Simulation summary

Compound, Space group, Method, Result
orthorhombic CuFeO2, "Amm2, no. 38", r²SCAN+U, magnetization allowing for noncollinear spins 0.00 T; net magnetization per magnetic atom after relaxation of the spin directions 0.00 μ_B
hexagonal Mn5O8Zn3, "P63mc, no. 186", r²SCAN+U, magnetization allowing for noncollinear spins 0.14 T; energy of the FM state above the lowest magnetic order (collinear or noncollinear) 103 meV per magnetic atom
CsLaFe12O20, F23, r²SCAN+U, magnetization allowing for noncollinear spins 0.00 T; net magnetization per magnetic atom after relaxation of the spin directions 0.00 μ_B
Fe(OH)3·H2O, R3, r²SCAN+U+rVV10, magnetization allowing for noncollinear spins 0.00 T; net magnetization per magnetic atom after relaxation of the spin directions 0.00 μ_B